DFT results

Compound	Space group	Theory	Result	lab value
Hf₃Re₂Si₃C	P6₃/mcm	r²SCAN	ρ_calc 12.76 g/cm³; decomposition energy (negative if stable) 133 meV/atom; energy of cohesion 6.89 eV/atom; N(E_F) 0.40 per eV per atom	-
Ba₂BN₂H₃	I4mm	r²SCAN	ρ_calc 4.13 g/cm³; energy of cohesion 4.11 eV/atom	-
copper iron chromium oxide CuFeCrO₄	Imma	r2SCAN+U	ρ_calc 5.37 g/cm³	-
lithium cadmium iron fluoride LiCdFeF₆	P3̄1c	r2SCAN+U	ρ_calc 4.43 g/cm³	-
ordered Mg₂.₅Cd₀.₅PN	P4/mmm	r2SCAN+rVV10	ρ_calc 3.62 g/cm³; decomposition energy (negative if stable) 162 meV/atom; energy of cohesion 3.40 eV/atom	-
RbNi(CN)₂Br	I4/mmm	r²SCAN	ρ_calc 3.19 g/cm³; decomposition energy (negative if stable) 178 meV/atom; energy of cohesion 4.90 eV/atom	-
KFeO2	R3	r2SCAN+U	ρ_calc 2.90 g/cm³; decomposition energy (negative if stable) 81 meV/atom	-
KNaSeO₃	P6₃	GGA-PBE	ρ_calc 3.11 g/cm³; decomposition energy (negative if stable) 25 meV/atom; energy of cohesion 3.76 eV/atom	-
potassium manganese iron fluoride KMnFeF₇	C2/c	r2SCAN+U	ρ_calc 3.15 g/cm³	-
orthorhombic perovskite LaMnO₃	-	r2SCAN+U+rVV10	ρ_calc 6.69 g/cm³; N(E_F) 0.09 per eV per atom	density 6600 kg/m³ (298 K, from lattice constants)
KCdAs	P4/nmm	r²SCAN	ρ_calc 4.54 g/cm³; decomposition energy (negative if stable) -102 meV/atom; energy of cohesion 2.16 eV/atom	-
strontium manganese ruthenium oxide Sr₂MnRuO₆	I4/m	r2SCAN+rVV10	ρ_calc 6.05 g/cm³; decomposition energy (negative if stable) 11 meV/atom; energy of cohesion 5.51 eV/atom; N(E_F) 0.09 per eV per atom	-
SrSiF6	Cmc21	r²SCAN	ρ_calc 3.68 g/cm³; decomposition energy (negative if stable) 16 meV/atom; energy of cohesion 5.26 eV/atom	-
chromium uranium nitride CrU₂N₃	Immm	GGA-PBE	ρ_calc 12.59 g/cm³; decomposition energy (negative if stable) -25 meV/atom; energy of cohesion 6.57 eV/atom; N(E_F) 1.00 per eV per atom	-
lithium aluminum hydride Li₃AlH₆	Pnn2	r²SCAN	ρ_calc 1.05 g/cm³; decomposition energy (negative if stable) 14 meV/atom; energy of cohesion 2.56 eV/atom	Li3AlH6 (R-3): density 1.02 g/cm³
PdSeS	P3m1	r2SCAN+rVV10	ρ_calc 6.49 g/cm³; decomposition energy (negative if stable) 51 meV/atom; energy of cohesion 3.69 eV/atom; N(E_F) 0.35 per eV per atom	-